Calculated properties

Within GGA-PBEsol, CoPdNi2 intermetallic [I-4m2] is found to have an elastic modulus C12 of 189.0 GPa, an elastic modulus C13 of 174.8 GPa, an elastic modulus C33 of 310.4 GPa, an elastic modulus C44 of 132.0 GPa, a largest on-site spin moment of 1.844 Bohr magnetons and a Poisson's ratio (Voigt–Reuss–Hill average) of 0.304.
Within GGA-PBEsol, TiMoCoAl intermetallic [F-43m] is found to have an elastic modulus C12 of 156.0 GPa, an elastic modulus C44 of 66.64 GPa and a Poisson's ratio (Voigt–Reuss–Hill average) of 0.396.
TiMnRuSn intermetallic [F-43m] was studied in GGA-PBEsol, where its elastic modulus C12 equals 155.2 GPa, its elastic modulus C44 equals 113.1 GPa, its largest on-site spin moment equals 1.111 Bohr magnetons, its Poisson's ratio (Voigt–Reuss–Hill average) equals 0.298, its v_L (polycrystal) equals 6.014 km/s and its transverse sound velocity v_t of the polycrystalline aggregate equals 3.229 km/s.
HfRhCoGa intermetallic [F-43m] was studied in GGA-PBEsol, where its elastic modulus C12 equals 173.7 GPa, its elastic modulus C44 equals 88.35 GPa, its largest on-site spin moment equals 0.698 Bohr magnetons, its Poisson's ratio (Voigt–Reuss–Hill average) equals 0.363, its v_L (polycrystal) equals 4.768 km/s and its transverse sound velocity v_t of the polycrystalline aggregate equals 2.208 km/s.
Within GGA-PBEsol, Ir2CoAl intermetallic [P3m1] is found to have an elastic modulus C12 of 163.3 GPa, an elastic modulus C13 of 140.2 GPa, an elastic modulus C33 of 475.4 GPa, an elastic modulus C44 of 106.8 GPa, a largest on-site spin moment of 1.052 Bohr magnetons and a Poisson's ratio (Voigt–Reuss–Hill average) of 0.275.
Within GGA-PBEsol, the manganese gold nitride Mn2AuN [R-3m] is found to have an elastic modulus C12 of 148.4 GPa, an elastic modulus C13 of 162.9 GPa, an elastic modulus C33 of 306.5 GPa, an elastic modulus C44 of 90.17 GPa, a largest on-site spin moment of 2.096 Bohr magnetons and a Poisson's ratio (Voigt–Reuss–Hill average) of 0.324.
the molybdenum cobalt silicide MoCoSi [F-43m] was studied in GGA-PBEsol, where its elastic modulus C12 equals 164.0 GPa, its elastic modulus C44 equals 90.13 GPa, its largest on-site spin moment equals 0.313 Bohr magnetons, its Poisson's ratio (Voigt–Reuss–Hill average) equals 0.323, its v_L (polycrystal) equals 6.838 km/s and its transverse sound velocity v_t of the polycrystalline aggregate equals 3.497 km/s.
Within GGA-PBEsol, the manganese rhodium antimonide MnRh2Sb [I4/mmm] is found to have an elastic modulus C12 of 143.6 GPa, an elastic modulus C13 of 169.8 GPa, an elastic modulus C33 of 291.0 GPa, an elastic modulus C44 of 84.45 GPa, a largest on-site spin moment of 3.664 Bohr magnetons and a Poisson's ratio (Voigt–Reuss–Hill average) of 0.329.
When MnFeAs (Cu2Sb type, P4/nmm) is measured, the ordered moment is 3.6 μB (for Mn, M(II) site, mainly Mn). Within GGA-PBEsol, the manganese iron arsenide MnFeAs [F-43m] is found to have an elastic modulus C12 of 125.9 GPa, an elastic modulus C44 of 77.33 GPa, a largest on-site spin moment of 2.377 Bohr magnetons, a Poisson's ratio (Voigt–Reuss–Hill average) of 0.313, a v_L (polycrystal) of 5.879 km/s and a transverse sound velocity v_t of the polycrystalline aggregate of 3.069 km/s.
MnNiSn intermetallic [F-43m] was studied in GGA-PBEsol, where its elastic modulus C12 equals 82.06 GPa, its elastic modulus C44 equals 44.49 GPa, its largest on-site spin moment equals 3.262 Bohr magnetons, its Poisson's ratio (Voigt–Reuss–Hill average) equals 0.324, its v_L (polycrystal) equals 4.631 km/s and its transverse sound velocity v_t of the polycrystalline aggregate equals 2.362 km/s.
Within GGA-PBEsol, RuCo2Ag intermetallic [P3m1] is found to have an elastic modulus C12 of 178.1 GPa, an elastic modulus C13 of 116.6 GPa, an elastic modulus C33 of 331.4 GPa, an elastic modulus C44 of 56.66 GPa, a largest on-site spin moment of 1.730 Bohr magnetons and a Poisson's ratio (Voigt–Reuss–Hill average) of 0.327.
the cobalt nickel zinc germanide CoNiZnGe [F-43m] was studied in GGA-PBEsol, where its elastic modulus C12 equals 186.0 GPa, its elastic modulus C44 equals 95.93 GPa, its largest on-site spin moment equals 0.521 Bohr magnetons and its Poisson's ratio (Voigt–Reuss–Hill average) equals 0.423.